Crystal & Symmetry & System & Method & Remark & Result \\
\hline
Y_Hf–V_O pair at the 180° (110) DW in polar o-phase Hf0.5Zr0.5O2 (Pca2_1) & - & with the tetragonal pattern reversed and the polar layers in register, cations ordered in planes that alternate along c, charge +1, defect at (0, 0, 0) and (0.25, -0.25, -0.25) of the non-polar parent's cell, 3-fold O site, one defect per 74 Å² of wall & r2SCAN+rVV10 & not checked against measurements; the defect changes its form as the wall passes; a layer can be half reversed, so the wall's places are only nominal; the wall slides freely from some places; the wall is held partway through a step, so it depends on the defects' spacing; uncorrected for its images' field, which can attract the wall & binding energy to the wall (positive if they attract) 0.692 eV \\
amorphous InGaZnO4 of low density (5.24 g/cm³) & - & O atom (bonded to 1 In, 1 Ga and 1 Zn; 3.40 Å from the defect) at an O vacancy (charge 0; the missing O was bonded to 2 In and 1 Zn; nearest metals In at 1.8 Å, Zn at 2.1 Å, In at 2.5 Å, Ga at 3.1 Å and Ga at 3.6 Å) & DFT-r2SCAN & not checked against measurements; a learned potential made the glass; with the core hole its sign may differ & initial-state O 1s binding-energy shift (relative to its element's mean in the defect-free film) -0.49 eV; initial-state O 1s binding-energy shift (relative to the same atom without the defect) 0.20 eV \\
bare Ru(0001) & - & trichloro(cyclopentadienyl)hafnium adsorbed, 1.01 nm² cell & transition-state theory on r2SCAN+rVV10 & the adsorbed molecule has a nearly broken bond & Arrhenius activation energy of molecular desorption (250 °C) 3.55 eV; log10 of the prefactor of molecular desorption in s⁻¹ (250 °C) 18.8; log10 of the rate constant of molecular desorption in s⁻¹ (150 °C) -23.5; log10 of the rate constant of molecular desorption in s⁻¹ (250 °C) -15.4; log10 of the rate constant of molecular desorption in s⁻¹ (350 °C) -9.9; log10 of the rate constant of molecular desorption in s⁻¹ (450 °C) -6.0 \\
reaction Co(Me-amd)2* → Co(CH3NC(CH2)NCH3)(Me-amd)* + H* on Si-terminated CoSi2(111) & - & Me-amd: N,N'-dimethylacetamidinate & rev-vdW-DF2 & this method puts whole depositions too far uphill & reaction energy (each species adsorbed separately) -0.29 eV \\
bare NiSi(010), in the setting Pnma, whose b is the shortest axis versus amorphous SiO2 with 4.1 OH per nm² & - & initial uptake of RuO4 with no inhibitor, precursor at 10 Pa & transition-state theory on r2SCAN+rVV10 (no better than guessing on published processes) & this method missed its lab check on sticking probabilities; first steps on ideal surfaces, not a film's selectivity; one patch of a glass that a learned potential made; the limits are for a further step that takes 1 s or no time; the slab has a lower form; this approach missed its lab check on selectivity; uptake on NiSi(010) may be too high & lower limit of log10 of the uptake rate on NiSi(010) over that on SiO2 (150 °C) 11.3; lower limit of log10 of the uptake rate on NiSi(010) over that on SiO2 (250 °C) 10.0; lower limit of log10 of the uptake rate on NiSi(010) over that on SiO2 (350 °C) 9.1; upper limit of log10 of the uptake rate on NiSi(010) over that on SiO2 (150 °C) 23.4; upper limit of log10 of the uptake rate on NiSi(010) over that on SiO2 (250 °C) 22.0; upper limit of log10 of the uptake rate on NiSi(010) over that on SiO2 (350 °C) 21.1 \\
ordered Hf0.5Zr0.5O2 & P-1 & Ge substituting for Hf, an ordered alloy & DFT-r2SCAN & - & distance from the Ge atom to its nearest neighbour, O (charge -2) 1.95 Å; displacement of the Ge atom from the lattice site (charge -2) 0.25 Å \\
an intermediate of the gas-phase oxidative addition Ni(PF3)3 + H2 → NiH2(PF3)3 & - & singlet, with both the old and the new bonds & PBE0-D3(BJ)//ωB97X-D3(BJ) & not checked against measurements & enthalpy at 298 K relative to the separated reactants -51.6 kJ/mol \\
4H-SiC & P63mc & Co on C's site, 4H polytype, quasi-cubic (k) C site, charge -1, Co relaxed off the site, like an interstitial beside a vacancy & DFT-HSE06 & from a small supercell, whose images affect the defect strongly & distance from Co to Si (the 7th nearest Si among the neighbors of Co and of its starting site) 3.44 Å; stretching force constant between Co and Si (the 7th nearest Si among the neighbors of Co and of its starting site) 0.1 eV/Å² \\